Computed values

reaction Co(tmeda)Cl* → CoCl* + tmeda* on Co/Si-terminated CoSi(100) precovered with 15.4 Si per nm², 1.56 nm² cell, tmeda: tetramethylethylenediamine / rev-vdW-DF2 (remark: this method missed its lab check on clean surfaces' barriers; the surface itself rearranges; an adsorbed state may be short-lived; the saddle has no imaginary mode on a rigid slab; the layer is metastable; a lower path, on which other bonds change too, may exist; DFT didn't follow the whole path; the saddle is mainly another motion than the bond's breaking) / activation energy (Ea) relative to the adsorbed reactant state 1.12 eV
SiI2N(CH3)2 adsorbed on Si-terminated TiSi(210) (axes b < c < a) / rev-vdW-DF2 (remark: some starts fell apart, so it may be short-lived) / total net Bader charge summed over the adsorbate atoms -0.65 e / ΔWF on adsorption, 0.97 nm² per adsorbate -0.31 eV / highest adsorbate normal-mode frequency (harmonic approximation) 3033 cm^-1
TS of the ligand exchange GeCl4(g) + BH3(g) → GeHCl3(g) + BH2Cl(g), singlet PES / ωB97X-D3(BJ) / Ge-Cl distance (breaking bond) 2.36 angstrom / Mayer bond order of the scissile germanium–chlorine bond 0.55 / B-H distance (breaking bond) 1.27 angstrom / Mayer bond order of the scissile boron–hydrogen bond 0.59 / Ge···H separation in the nascent bond 1.79 angstrom / Mayer bond order of the forming Ge-H bond 0.35
H out-diffusion at Si-terminated IrSi(011), axes b < a < c, the most weakly bound atom of an adsorbed layer of 10.2 H atoms/nm² (8 per cell), with the others left on the surface, from its most stable site up to 2.15 Å deep to that on the surface / rev-vdW-DF2 (remark: not checked against measurements) / overall activation energy (no ZPE) 0.11 eV / ZPE correction to the activation energy 0.03 eV / prefactor of the rate constant at 300 °C 8.1e+12 s⁻¹
In (indium metal) (#139), mode I cleavage on (100), body-centred tetragonal structure, cut between atomic planes 1.61 Å apart / DFT-r2SCAN (remark: in r2SCAN the structure is unstable, or nearly so, even before it's strained) / cleavage stress σ at an opening of 1.05 Å (unrelaxed) 3.59 GPa / cleavage stress σ at an opening of 1.4 Å (unrelaxed) 3.04 GPa / cleavage stress σ at an opening of 1.9 Å (unrelaxed) 2.16 GPa / cleavage stress σ at an opening of 2.6 Å (unrelaxed) 1.19 GPa / cleavage stress σ at an opening of 3.6 Å (unrelaxed) 0.40 GPa
HfZrO4 (hafnium zirconate) (#7), aluminum-vacancy pair (Al_Hf–V_O), polar orthorhombic phase, Hf and Zr in alternate (001) planes, charge +2, spin 1/2, on the O site with 2 Hf and 2 Zr at a mean 2.19 Å, about C1 symmetry, nucleus: O with 1 Al at 1.96 Å, 1 Hf at 2.05 Å and 1 Zr at 2.19 Å, 2.39 Å from the atom with the most spin / DFT-HSE06 / p contribution to the site's PAW-sphere spin magnetisation 0.152 electrons
diamond cubic elemental silicon, iron substitutional (Fe_Si), charge -1, spin 5/2, about Td symmetry, nucleus: Si with 3 Si at 2.34 Å and 1 Fe at 2.39 Å, 2.39 Å from the atom with the most spin, mean of 4 alike / DFT-HSE06 (remark: the isotropic part lacks core polarization) / isotropic HFCC of ²⁹Si -8.29 MHz / anisotropic part b of the silicon-29 hyperfine interaction (where A∥ = a + 2b) -2.65 MHz
reaction Ru(cymene)(tmm)* + O* → Ru(cymene)* + CH2C(CH2)CH2O* on Ru(0001), cymene: p-cymene, tmm: trimethylenemethane / rev-vdW-DF2 (remark: this method missed its lab check; the path may rise further; only an estimate, as no saddle converged) / Ea relative to separately adsorbed reactants 1.13 eV
amorphous InGaZnO4, Ga atom (bonded to 4 O; 3.27 Å from the defect) at interstitial H (charge -1; as a hydroxyl; nearest metals Zn at 2.4 Å, In at 2.6 Å, In at 2.6 Å, Zn at 2.8 Å and In at 3.2 Å) / LAK on r2SCAN geometries (remark: such values missed their lab check; a learned potential made the glass; it may ionize in a larger cell; metals trap two of the electrons, and in HSE06 such forms are almost never as stable as charge +1; includes a lasting rearrangement of the glass) / C_Q(⁷¹Ga) 15.1 MHz
clean Si(001)-(2×1) modelled with a four-dimer supercell, neutral Sb atom on Si's site, 1.18 nm² surface cell / HSE06-D3(BJ)//r2SCAN+rVV10 (remark: r2SCAN+rVV10 missed its lab check) / segregation energy from layer 9 to the surface layer, negative if favorable -1.66 eV / E_seg(9→2), negative = favourable -0.57 eV / ΔE(9→3) between dimer rows, negative when favorable -0.50 eV / energy of the atom in the third layer under a dimer row relative to the ninth layer -0.24 eV / energy of the atom in the fourth layer between the dimer rows relative to the ninth layer -0.47 eV / segregation energy from layer 9 to layer 4 (beneath a dimer row), negative if favorable -0.36 eV
the aqueous cleavage of the Si-O bond of Si(OH)F2-OSi(OH)3 (a cluster model of SiO2) by water (helped by H3PO4), 3 further explicit waters, etchant at 1 mol/L, associative path / ωB97M-V/SMD//B3LYP-D4 (remark: this method missed its lab check) / relative Gibbs energy of TS4 (Si-O bond breaking, 25 °C, separated reactants set to zero) 56.7 kJ mol⁻¹ / Gibbs energy ΔG of the post-reactive complex relative to the reactants at infinite separation (25 °C) 19.8 kJ mol⁻¹
gaseous HfCl4(NHMe2) / PBE0-D3(BJ) / permanent dipole moment 5.91 D / HOMO level -8.70 eV / calculated ΔE_HOMO-LUMO 7.03 eV / ZPE 265.1 kJ mol⁻¹ / standard molar entropy at 298 K 479 J/(mol K) / harmonic IR peak position of the most intense band 366 cm^-1
a free-standing (010) film of 6 cation layers cut from monoclinic (P21/c) HfO2, with 3 H2O taken up on each face per 26 Å² cell / PBEsol on r2SCAN+rVV10 geometries (remark: the same calculation in r2SCAN+rVV10 missed its lab check) / surface energy σ (mean of both faces, relative to the crystal and free H2O at 0 K) -0.64 J/m^2 / E_ads per H2O on the clean slab (negative if exothermic) -1.163 eV
4H-carborundum, nickel at an interstitial site (Ni_i), μ_tot(q = +2) = 2 μB, μ_tot(q = +1) = 1 μB, q = +1 in a metastable atomic configuration / HISS (remark: such values missed their lab check) / full width at half maximum of the emission band at 0 K for electron capture at charge +2 0.35 eV
Cu (copper) (#225), (11 9 -1) free surface, miscut from (110), without reconstruction / RPBE on rescaled PBEsol geometries (remark: not checked against measurements) / work function Φ 4.18 eV
the reactant complex of the gas-phase silylation CuCl + SiH4 → Cu(SiH3) + HCl, singlet / ωB97M-V//ωB97X-D3(BJ) (remark: not checked against measurements) / relative enthalpy at 298 K (vs. separated reactants) -85.1 kJ mol⁻¹
glassy SiO2 of low density, one Kr atom, closest guest–host pair Kr···O at 2.98 Å, in one cell's bottleneck, bounded by a ring of 9 Si plus 9 O and centred 2.76 Å from the nearest atom of the glass without the guest / r2SCAN on r2SCAN+rVV10 geometries (remark: not checked against measurements; the glass is a bond-switching model) / permeation activation energy EP (maximum along the most favorable pathway through the glass, measured from the free gas) 0.29 eV / migration barrier from the lowest-energy site to the highest saddle point on the most favorable path through the glass 0.37 eV
CH2 adsorbed on Si-terminated HfSi(210) (axes b < c < a) / optB88-vdW//rev-vdW-DF2 (remark: the same calculation in rev-vdW-DF2 missed its lab check) / formation energy w.r.t. CH4(g) + H2(g) 0.58 eV
hydroxyl-terminated α-Al2O3(0001) at a bridging OH coverage of 15.3 nm⁻², Al atom (in AlHO; bonded to O, and to 3 O of the surface) of the adsorbed product of the step (O)2AlMe* + H2O → (O)2Al(OH)* + CH4 (earlier: AlMe3 monomer binds at O-H and loses Me as CH4, then the grafted group loses Me as CH4 to another O-H), θ = 0.73 nm⁻² / HSE06 ΔSCF on r2SCAN+rVV10 geometries (remark: its lab check passed, but had no case like this; the product may have lower forms) / Al 2p3/2 binding energy shift relative to the substrate peak 0.32 eV
Al(hfac)(CH3) adsorbed on Rh(111), hfac: hexafluoroacetylacetonate / r2SCAN+rVV10//rev-vdW-DF2 (remark: the same calculation in rev-vdW-DF2 missed its lab check; the slab's lower magnetic state isn't used) / formation energy relative to Al(s), CH4(g), H2O(g), HF(g) and H2(g) 5.93 eV
aniline adsorbed on bare RuO2(110), not dissociated, surface concentration 0.85E14 cm-2 / r2SCAN+rVV10 (remark: the slab's magnetism is unchecked; the slab's magnetism is probably much exaggerated) / energy cost of deforming the surface to its adsorbed geometry 0.17 eV / deformation energy of the adsorbate 0.10 eV / E_int between the deformed adsorbate and surface -2.77 eV / ΔEc,nl on adsorption (nonlocal dispersion term) -0.62 eV
BeSe (beryllium selenide) (#216), extrinsic SF on (111) / LDA on r2SCAN geometries / fault-induced potential step ΔV (electron potential energy), crossing towards the cation face -0.022 eV
pair of neutral He and Re atoms in vacuum, energies in the center-of-mass system, collision at zero impact parameter, lowest state found / scalar-relativistic PBE0 (remark: not checked against measurements; lacks spin-orbit coupling, which matters here) / r_min at 1 eV 1.946 angstrom / r_min at 3 eV 1.529 angstrom / r_min at 10 eV 1.159 angstrom / r_min at 30 eV 0.915 angstrom / r_min at 100 eV 0.667 angstrom
cation-substituted wurtzite AlN with 25 Mg and 25 Hf atoms per 100 cation sites and all dopants in every other cation layer perpendicular to the c axis, Al24Mg12Hf12N48 supercell, zero stress, monodomain / DFT-PBEsol (remark: the same calculation in r2SCAN+rVV10 missed its lab check) / piezoelectric coefficient d33 23.9 pm/V / piezoelectric coefficient d31 -8.9 pm/V / piezoelectric coefficient d15 -5.0 pm/V / film piezoelectric modulus d33,f under substrate clamping, along c 12.20 pm/V